According to HSE06, AuAlS2 (C2/c) has a computed band gap E_g of 1.49 eV.
At the r2SCAN level, HfTaFe2 (#123) shows a n(Hf 5d) per atom summed over filled states of 3.2, a barycentre of the filled part of the Hf 5d band referenced to the Fermi energy of -2.53 eV, a n(Ta 5d) per atom summed over filled states of 4.0, a barycentre of the filled part of the Ta 5d band referenced to the Fermi energy of -2.86 eV, a n(Fe 3d) per atom summed over filled states of 6.9 and a barycentre of the filled part of the Fe 3d band referenced to the Fermi energy of -2.02 eV.
At the r2SCAN+rVV10 level, (H3O)Ag(HSO4)2 (#14) shows a n(O 2p) per atom summed over filled states of 4.9 and a barycentre of the filled part of the O 2p band referenced to the valence band edge E_v of -4.54 eV.
At the r2SCAN+rVV10 level, RbZnNpTe3 (#63) shows a volume of 35.1 Å3/atom.